Computed values

Mn2W2O9 (space group No. 59) by r2SCAN => formation energy -2.09 eV/atom